Computed values

According to DD-PBE0 on HSE06 geometries, a defect pair of a H interstitial defect and a N substitutional on O (H_i–N_O) in m-zirconia (charge -1, spin 1/2, on the O site with 3 Zr at a mean 2.09 Å, about C1 symmetry, nucleus: Zr with 7 O at 2.09 to 2.27 Å, 3.3 Å from the atom with the most spin) (remark: hardly checked against measurements for such a metal; this charge is never the stable one; the orbital term is left out, and may be large; the isotropic part lacks core polarization) has a ⁹¹Zr anisotropic hyperfine coupling constant b (A∥ = a + 2b) of -6.59 MHz.